Calculated properties

PBEsol on rescaled r²SCAN geometries predicts that the point defect Cl_i in diniobium nitride (Nb2N) [No. 162] (another low-energy site, Cl takes the site of one N and kicks it out, Cl with 6 Nb neighbors and 0.04 Å from the nearest ideal N site, host N off-lattice) (remark: not checked against measurements; the lowest interstitial has a host atom off its site, which may take a high barrier to reach) has a relative energy (above r2SCAN's most stable site, which has Cl next to 6 Nb and 1 N, host N displaced off the lattice sites; without zero-point energy) of -0.06 eV. PBEsol on rescaled r²SCAN geometries gives the point defect S_i in molybdenum mononitride (MoN) [No. 62] (another low-energy configuration, substitutional S on the N sublattice with the ejected N left off-lattice, S with 6 Mo and 6 N neighbors and 0.06 Å from the closest N site of the perfect crystal) (remark: not checked against measurements; the small cell strains the interstitial, raising its energy) a relative energy (above r2SCAN's most stable site, which has S next to 6 Mo and 7 N, host N displaced off the lattice sites; without zero-point energy) of 0.36 eV. r²SCAN+rVV10 on rescaled r²SCAN geometries gives the point defect Cl_i in trinickel silicide (Ni3Si) [No. 221] (another low-energy configuration, Cl with 6 Ni and 2 Si neighbors and 1.24 Å from the closest Ni site of the perfect crystal, host Ni pushed off-site) (remark: not checked against measurements; the small cell strains the interstitial, raising its energy) a relative energy (above r2SCAN's most stable site, which has Cl next to 6 Ni; without zero-point energy) of 0.01 eV. RPBE on rescaled r²SCAN geometries predicts that the point defect O_i in tantalum disilicide (TaSi2) [No. 180] (another low-energy site, O with 2 Si and 2 Ta neighbors, 1.40 Å from the nearest ideal Si lattice position) (remark: not checked against measurements) has a relative energy (above r2SCAN's most stable site, which has O next to 2 Si; without zero-point energy) of 0.07 eV. r²SCAN+rVV10 on rescaled r²SCAN geometries gives the point defect Ar_i in tungsten carbide (WC) [No. 187] (another low-energy configuration, substitutional Ar on the C sublattice with the ejected C left off-lattice, Ar with 6 W and 3 C neighbors and 0.43 Å from the closest C site of the perfect crystal) (remark: not checked against measurements; the small cell strains the interstitial, raising its energy) a relative energy (above r2SCAN's most stable site, which has Ar next to 6 W and 9 C, host C displaced off the lattice sites; without zero-point energy) of -0.02 eV. r²SCAN+rVV10 on rescaled r²SCAN geometries gives the point defect B_i in dititanium nitride (Ti2N) [No. 136] (another low-energy configuration, substitutional B on the N sublattice with the ejected N left off-lattice, B with 6 Ti and 1 N neighbors and 0.18 Å from the closest N site of the perfect crystal) (remark: not checked against measurements) a relative energy (above r2SCAN's most stable site, which has B next to 6 Ti and 2 N; without zero-point energy) of 0.09 eV.